First-principles data

ferroelectric orthorhombic hafnium(IV) oxide, N_O–Sr_Hf pair, charge state +1, 3-fold coordinated O site, C1 symmetry / RPBE at r2SCAN's lattice (remark: the structure may be metastable in r2SCAN) / average N–O bond length over 2 bonds to the defect N 1.480 Å
atomic Si on the ferromagnetic Ni(111) surface, 2.1 Si atoms/nm², most stable site / rev-vdW-DF2 / frequency ν of the softest of the three localized Si modes with the host held fixed 171 cm-1 / second lowest of the three Si normal-mode frequencies in a rigid host 174 cm-1 / Si vib. freq. (fixed host, max. of 3 modes) 336 cm-1
beta-Si3N4 (P63/m), C on Si's site next to Ti on Si's site, charge -3, spin 1/2, about C1 symmetry, nucleus: N with 1 C at 1.43 Å, 1 Si at 1.70 Å and 1 Ti at 1.91 Å, 1.91 Å from the atom with the most spin / r2SCAN on HSE06 geometries (remark: in a test radical the isotropic part was over 25% off the all-electron value) / isotropic ¹⁴N hfcc -6.26 MHz / axial part b of the ¹⁴N hyperfine interaction (A∥ = a_iso + 2b) -0.81 MHz
argutite (germanium(IV) oxide), Rh_Ge center, minimum-energy configuration at every charge state / DD-r2SCAN (remark: the supercell may bias an open shell's anisotropy; not checked against measurements) / lowest eigenvalue of the elastic dipole tensor in charge state 0 (positive for lattice expansion) 4.3 eV / intermediate eigenvalue of the elastic dipole tensor in charge state 0 (positive for lattice expansion) 5.1 eV / largest principal value of the elastic dipole tensor in charge state 0 (positive for lattice expansion) 11.5 eV
a single Au adatom at an A step (with a square microfacet) of Ru(0001) / RPBE / step-foot site energy referenced to the terrace -0.597 eV
reaction Al(MeCp)I2* → AlI2* + (MeCp)* on Al-terminated D023-ZrAl3(110) / harmonic transition-state theory on RPBE//rev-vdW-DF2 / log₁₀ of the forward rate constant k_f (s⁻¹) at 200 °C 10.8 / log₁₀ of the forward rate constant k_f (s⁻¹) at 300 °C 11.1 / log₁₀ of the forward rate constant k_f (s⁻¹) at 400 °C 11.3 / 300 °C reverse rate constant per site at unit coverages, log10(k/s⁻¹) 6.8 / log10 of the reactive sticking coefficient at 300 °C 0.0
cubic gold (Fm-3m), Re_Au–Va_Au pair, at the energy minimum of the migration path / RPBE (remark: the same calculation in PBEsol missed its lab check) / relaxation volume ΔV_rel -10.3 Å³
α-Al2O3 (R-3c), Zn on Al's site next to a vacancy of Al, in its lowest form at each charge / DD-r2SCAN (remark: the pair may not be bound; the supercell may bias an open shell's anisotropy; not checked against measurements) / lowest eigenvalue of the elastic dipole tensor in charge state -3, with the Fermi level at the VBM (positive for lattice expansion) 8.6 eV / P_2 (principal elastic dipole components ordered P_1 ≤ P_2 ≤ P_3, positive = expansive), q = -3, E_F = E_VBM 25.4 eV / elastic dipole tensor, max. principal value (q = -3, E_F at VBM, > 0 for expansion) 28.8 eV
H-terminated Si(110) (apart from the reaction site), band of the Si-H stretch of SiH bonded to Ge and two Si (one mode per cell) at the reacting site after the step Br* + H* → HBr(g) (at two bonded surface atoms (Ge-Br and Ge-H)), 1.3 nm² per periodic cell / rev-vdW-DF2 (remark: not checked against measurements; the product may have lower forms) / surface-normal component of the infrared intensity per cell 5.8 km/mol
zinc-blende GaAs (F-43m), Ag on Ga's site, charge -1, spin 1/2, about C1 symmetry, nucleus: As with 3 Ga at 2.40 to 2.44 Å and 1 Ag at 2.51 Å, 4.06 Å from the atom with the most spin / HSE06 (remark: sensitive to the k-mesh; the isotropic part lacks core polarization; in a test radical the isotropic part was over 25% off the all-electron value) / ⁷⁵As isotropic hyperfine coupling constant a_iso 54.1 MHz / ⁷⁵As dipolar hyperfine coupling A_dip (A∥ = A_iso + 2A_dip) 34.3 MHz
the reactant complex of the gas-phase protolysis MoBr4 + H2O2 → Mo(OOH)Br3 + HBr, triplet / r2SCAN-D4//ωB97X-D3(BJ) (remark: not checked against measurements) / enthalpy change from the free reactants at 298 K -53.7 kJ mol⁻¹
gas-phase dissociative electron attachment e⁻ + Ru(MeCp)(NH2) → Ru(NH2) + MeCp⁻ / CCSD(T)//ωB97X-D3(BJ) (remark: not checked against measurements; some of this molecule's thresholds have a large triples correction) / thermochemical reaction threshold ΔE(0 K) 3.26 eV
m-HfO2(-111) fluorinated to 18.3 F per nm², reaction Hf* + 4 F* + Zn(C2H5)2(g) → Hf vacancy + HfF3(C2H5)(g) + ZnF(C2H5)(g) at a top Hf atom (originally bonded to 6 F; already out on the surface, 6.3 Å from its lattice site), reconstructed surface, 1.31 nm² cell / r2SCAN+rVV10 (remark: this method missed its lab check on which materials etch; the surface has many rebuilt forms, and lower ones may exist; the surface is metastable, as it has a lower form) / ΔE_overall per atom removed 3.62 eV
diamond (carbon), O_C–Sn_C pair, charge -2, C1 but nearly Cs symmetry, atom: the defect's O, with 1 C and 1 Sn as neighbours / r2SCAN / valence angle ∠(C–O–Sn) 118 °
iridium(111) carrying a quarter monolayer of oxygen in fcc hollows, (2×2), band of the antisymmetric Pt-C stretch of CH3 bonded to Pt (one mode per cell) at the reacting site after the step Pt(MeCp)Me3 → C9H15Pt* + H* (Pt(MeCp)Me3 dissociates at a C-H bond of the ring's methyl), 1.0 nm² per periodic cell / r2SCAN+rVV10 (remark: the product may have lower forms) / average length of the stretching bonds 2.052 Å / Cartesian IFC between the bonded atoms in the bond direction 10.7 eV/Å²
amorphous Ga-Zn oxide (Ga:Zn = 2:1), Zn atom (bonded to 4 O at 1.92 to 2.06 Å), defect-free, quenched sample 7 / r2SCAN with semicore states (remark: such values missed their lab check; a learned potential made the glass) / ⁶⁷Zn quadrupole coupling constant (C_Q) 16.9 MHz
Si–N bond cleavage by aqueous H2PO4⁻ in the silicon nitride cluster model Si(NHSiH3)(NH2)2-NHSiH3, 3 extra explicit H2O, [etchant] = 1 M, associative pathway / PBE0-D3(BJ)/SMD//B3LYP-D4 (remark: this method missed its lab check; ωB97M-V's Si-N barriers are far below those from measured etch rates) / Δ‡G at 25 °C (greatest increase from the reactants or any preceding local minimum) 31.7 kJ mol⁻¹ / decadic logarithm of the Eyring–Polanyi rate per bond in s⁻¹ at 25 °C with etchant at 1 mol dm⁻³ 7.2
O_i near the SiO2/Si-strained Si0.75Ge0.25(001) interface, 7.0 Å into the Si0.75Ge0.25 from interface 2, bonded to 2 Si at charge 0 / HSE06 (remark: one site in one model) / net magnetic moment (spin only) in charge state 0 0.00 Bohr magnetons / d_min of the O atom (bond to Si, q = 0) 1.616 Å / IAO partial charge on O (charge state 0) -0.91 e
Ga DB backed by three N atoms near the GaN(0001)/Al2SiO5 interface, 0.9 Å into the GaN from interface 1, the Ga face, (0001), of GaN against Al2SiO5, total charge 0, reaction: among the atoms of Ga• + H2, a step that breaks H-H and forms Ga-H / r2SCAN (remark: one path at one site in one model; not checked against measurements) / ΔE_IS vs. DB⁰ + H2(g) 1.03 eV
a Si vacancy near the interface of HfO2 on Si(001), 0.3 Å into the Si from interface 2, the lower (001) face of Si against HfO2, at a site bonded to 2 O + 2 Si / HSE06 (remark: one site in one model; includes a wider rearrangement of the stack; not converged with the cell's size; this method missed its lab check) / effective correlation energy U (negative for negative-U behavior), charge state -1 0.00 eV / effective correlation energy U (negative for negative-U behavior), charge state -2 0.82 eV
M-phase (P21/c) ZrO2 (001) film with 6 layers of metal ions and vacuum on both sides, (2×1) surface supercell, unpassivated, 2 Dy_Zr + 1 V_O per 54 Å², dopants in the top cation layer / one-shot HSE06 on r2SCAN+rVV10 orbitals and geometries (remark: not checked against measurements; the k-mesh can miss a band edge; 4f levels left out) / ionization energy (IE) on the side nearer the dopant atoms 7.45 eV / IP (far surface) 8.57 eV / electron affinity χ on the dopant side 2.28 eV / surface electron affinity on the side of the slab furthest from the dopant atoms 3.40 eV / calculated bandgap (counting any surface states) 5.17 eV
shorted ferroelectric capacitor of (001)-oriented HfO2 (space group Pca2_1) with NiO2-terminated LaNiO3(001) electrodes, cation-plane thickness 8, cubic LaNiO3 perovskite electrodes strained to the film, idealized abrupt single-domain model, P measured from cubic fluorite / self-consistent HSE06 on r2SCAN+rVV10 geometries (remark: not checked against measurements; the electrode is strained by up to 6.6%; an electrode reconstructed; sensitive to spin; a band edge is near the Fermi level in r2SCAN+rVV10, so carriers may spill into the film; a hybrid is unreliable in the metal) / internal electric field along the film normal (positive along the polarization) -1.5 MV/cm
amorphous mixed oxide of indium, gallium and zinc in the atomic proportions 3:2:1, O atom (bonded to 2 In and 1 Ga; 3.01 Å from the defect) at an O vacancy (charge 0; the missing O was bonded to 2 In, 1 Ga and 1 Zn; nearest metals Zn at 1.5 Å, Ga at 1.7 Å, In at 2.2 Å, In at 2.7 Å and In at 3.2 Å) / r2SCAN (remark: not checked against measurements; a learned potential made the glass; with the core hole its sign may differ) / initial-state O 1s core-level binding energy shift relative to the O average in the defect-free film -0.03 eV / initial-state ΔBE(O 1s) vs. the same atom without the defect 0.06 eV
W (Im-3m), dissolved Sc / r2SCAN (remark: this method missed its lab check on differences between solutes) / equilibrium E_a for diffusion via vacancies, from the ground-state site 5.40 eV